Crystal & Space group & measured & Theory & Remark & Energy of formation [eV per atom] \\
\hline
Ti$_{4}$CuLiS$_{8}$ & F$\bar{4}$3m & - & SevenNet-l3i5 (machine-learned potential) & - & -1.27 \\
Sn$_{2}$HfSiO$_{8}$ & Pmmm & - & SevenNet-0 (machine-learned potential) & - & -2.26 \\
MoSnTe$_{4}$ & P$\bar{3}$m1 & - & rev-vdW-DF2 & - & 0.01 \\
B2 RuTa & Pm$\bar{3}$m & - & AM05 & - & -0.24 \\
Sr4RhTaO8 & C2/m & - & DFT (PBEsol) & - & -2.64 \\
In2AuP3 & P3m1 & - & PET-OMAD-S (machine-learned potential) & - & 0.00 \\
CrZrN$_{2}$ & P$\bar{3}$m1 & - & DFT (PBE) & not the ground state; doubtful: it includes the strain energy of another functional's geometry & -0.94 \\
ε-TaN & P$\bar{6}$2m & TaN (phase not stated): formation enthalpy -1.307 eV/atom (298 K) & r2SCAN meta-GGA & doubtful: it includes the strain energy of another functional's geometry & -1.37 \\